First-principles data

[ωB97M-V//ωB97X-D3(BJ)] the gas-phase dissociation GeH3(OSiMe3)⁻ → GeH3⁻ + OSiMe3 (remark: not checked against measurements; the ion is at best metastable): D(0 K) = 2.26 eV
[DFT-HSE06] silicon, H at an interstitial site, charge 0, spin 1/2, about D3d symmetry, nucleus: Si with 1 H at 1.62 Å and 3 Si at 2.32 Å, with the most spin, mean of 2 alike (remark: this charge is never the stable one; probably depends on the cell's size; the isotropic part lacks core polarization): ²⁹Si Fermi contact term = -96.9 MHz, axial component b of the ²⁹Si hyperfine tensor (A∥ = a + 2b) = -22.5 MHz
[rev-vdW-DF2] CCCCC adsorbed on Si-terminated PtSi(011) (axes b < a < c): d(C_ads–Si_surf), shortest = 1.81 angstrom, length of the longest C-C bond within the adsorbed species = 1.36 angstrom
[harmonic transition-state theory on optB88-vdW//rev-vdW-DF2] decomposition of adsorbed Rh(CH2CHCH2)(CH2CHCH) to adsorbed Rh(CH2CHCH2) and adsorbed CH2CHCH on the Rh(111) surface (remark: the same calculation in rev-vdW-DF2 missed its lab check on barriers; the saddle has no imaginary mode on a rigid slab): log10(k_1/s⁻¹), forward step, T = 200 °C = 8.8, log10(k_1/s⁻¹), forward step, T = 300 °C = 9.6, log10(k_1/s⁻¹), forward step, T = 400 °C = 10.2, lg(k_rev/s⁻¹) at 300 °C, site-normalised, unit coverages = 12.3
[r²SCAN with HSE06 band edges] PZT 50/50 (R3m), Nb-for-Ti substitution (remark: a further charge may be stable; this method missed its lab check): only stable charge state q = 1 e
[r²SCAN+rVV10//rev-vdW-DF2] MoO2I2(ads) → MoO2I(ads) + I(ads) on Mo(110) at an O precoverage of 10.7 nm⁻², surface cell area 1.12 nm² (remark: the same calculation in rev-vdW-DF2 missed its lab check on clean surfaces' barriers; the layer rearranges into a higher form than its reference, and a lower one may exist; it may split as it lands; the layer has a lower arrangement that the search missed; the barrier may be far too high, as the path may not begin at the reactant's lowest pose; no saddle was found on the path): forward barrier on the proposed reaction coordinate, measured from the adsorbed reactant = 0.43 eV
[transition-state theory on rev-vdW-DF2//r²SCAN+rVV10 (no better than guessing on published processes)] Cu2O(100) with 5.6 bridging OH per nm² (a model of copper's native oxide) versus amorphous Si3N4 with 4.3 NH2 and 4.3 NH per nm², initial uptake of MoF6 with no inhibitor, p_precursor = 10 Pa (remark: this method missed its lab check on sticking probabilities; first steps on ideal surfaces, not a film's selectivity; one patch of a glass that a learned potential made; the slab has a lower form; this approach missed its lab check on selectivity): lg of the uptake rate on surface-oxidised Cu relative to that on Si3N4, at 250 °C = 2.2, lg of the uptake rate on surface-oxidised Cu relative to that on Si3N4, at 400 °C = 2.7, lg of the uptake rate on surface-oxidised Cu relative to that on Si3N4, at 550 °C = 2.8
[HSE06 on r²SCAN geometries] non-crystalline In–Ga–Zn oxide with [In]:[Ga]:[Zn] = 2:1:1, O atom (bonded to 2 In and 1 Zn; 2.90 Å from the defect) at an O vacancy holding two H (charge 0; as two H on metals; the missing O was bonded to 2 Ga and 1 Zn; nearest metals Ga at 1.9 Å, Zn at 1.9 Å, Ga at 2.2 Å, Ga at 2.8 Å and In at 3.6 Å) (remark: such values missed their lab check; a learned potential made the glass; includes a lasting rearrangement of the glass): electric quadrupole coupling constant C_Q of the O-17 nucleus = 5.86 MHz